First-principles data

| Formula | Symmetry | Case | Method | Remark | E_form [eV] |
|---|---|---|---|---|---|
| monoclinic Al2InN7Sc4 | No. 8 | point defect In_Al⁰ (site 2 of 2), vs. pure elements, 42 atoms/cell | PET-OMat-S (machine-learned potential) | - | 3.08 |
| hexagonal CuLaMg | No. 189 | point defect V_Cu⁰ (9-fold site), vs. pure elements, 27 atoms/cell | vdW-DF-cx | doubtful: it includes the strain energy of another functional's geometry | 0.92 |
| Y2Nb2C3 | P-1 | neutral N interstitial, 35-atom cell, from the pure elements | vdW-DF3-opt1 | doubtful: it includes the strain energy of another functional's geometry | -2.91 |
| orthorhombic AgPd2Y5 | No. 69 | point defect V_Pd⁰, vs. pure elements, 32 atoms/cell | r2SCAN meta-GGA | - | 2.61 |
| triclinic BiCuMo2O8 | No. 1 | point defect Bi_i⁰, vs. pure elements, 36 atoms/cell | HSE06 hybrid DFT | doubtful: the cell isn't fully relaxed | 1.54 |
| monoclinic ordered AgTe0.5SSe0.5 | No. 9 | point defect S_Se⁰, vs. pure elements, 48 atoms/cell | optB88-vdW | doubtful: it includes the strain energy of another functional's geometry | -0.43 |
| rhombohedral In7P6Sb | No. 160 | point defect Sb_i⁰, vs. pure elements, 42 atoms/cell | PET-OMat-S (machine-learned potential) | - | 2.04 |
| monoclinic CuS2Y | No. 14 | point defect V_Cu⁰, vs. pure elements, 32 atoms/cell | r2SCAN+rVV10 | - | 0.65 |
| tetragonal Ga3Ni4SiY2 | No. 115 | point defect V_Y⁰, vs. pure elements, 30 atoms/cell | HSE06 hybrid DFT | doubtful: it includes the strain energy of another functional's geometry | 4.49 |
| monoclinic InS2Se2Ta2 | No. 8 | point defect Se_In⁰, vs. pure elements, 35 atoms/cell | MACE-MPA-0 (machine-learned potential) | - | 0.32 |
| monoclinic ordered Hg0.25Zn0.75Te | No. 6 | point defect V_Te⁰ (site 4 of 4), vs. pure elements, 32 atoms/cell | HSE06 hybrid DFT | doubtful: it includes the strain energy of another functional's geometry | 1.74 |
| trigonal ordered In0.875Ga0.125Se | No. 156 | point defect V_In⁰ (site 7 of 7), vs. pure elements, 48 atoms/cell | r2SCAN+D3(BJ) | - | 2.83 |
| Cs4Rb2SbBi | P-6m2 | neutral Sb vacancy, 32-atom cell, from the pure elements | r2SCAN meta-GGA | - | 2.93 |
| rhombohedral NiSc2Zn3 | No. 166 | point defect Sc_Ni⁰, vs. pure elements, 24 atoms/cell | DFT (PBEsol) | - | 1.05 |
| cubic Ir4Mg3Zr | No. 229 | point defect V_Mg⁰, vs. pure elements, 32 atoms/cell | DFT (PBEsol) | doubtful | 3.76 |
| monoclinic AsIn6N5 | No. 8 | point defect As_N⁰ (site 2 of 3), vs. pure elements, 36 atoms/cell | HSE06 hybrid DFT | doubtful: it includes the strain energy of another functional's geometry | 0.62 |
| SrPdSb | P63/mmc | neutral B interstitial, 24-atom cell, from the pure elements | SCAN+rVV10 | doubtful: it includes the strain energy of another functional's geometry | 1.59 |
| MgHgZn2Te4 | P3m1 | neutral Hg-on-Mg antisite, 32-atom cell, from the pure elements | DFT (PBEsol) | - | 1.38 |
| NbMoPt14 | P4/mmm | neutral N interstitial, 32-atom cell, from the pure elements | DFT (PBEsol) | - | 2.33 |
| monoclinic ordered Sn0.375Ge0.625Se0.625Te0.375 | No. 8 | point defect V_Se⁰ (site 4 of 4), vs. pure elements, 32 atoms/cell | PET-OMAD-S (machine-learned potential) | doubtful: it includes the strain energy of another functional's geometry | 2.16 |
| monoclinic AlGa5InSb7 | No. 8 | point defect V_Ga⁰ (site 5 of 5), vs. pure elements, 42 atoms/cell | MACE-MPA-0 (machine-learned potential) | - | 1.56 |
| cubic K2O6RuSc | No. 225 | point defect V_O⁰, vs. pure elements, 40 atoms/cell | r2SCAN+rVV10 | doubtful | 1.83 |
| tetragonal AsO8VY2 | No. 119 | point defect Vac_O⁰ (next to 1 V), vs. pure elements, 36 atoms/cell | HSE06 hybrid DFT | doubtful: it includes the strain energy of another functional's geometry | 5.20 |
| monoclinic CdPb3Sn2Te6 | No. 6 | point defect V_Te⁰ (next to 3 Pb and 3 Sn), vs. pure elements, 24 atoms/cell | HSE06 hybrid DFT | doubtful: it includes the strain energy of another functional's geometry | 1.95 |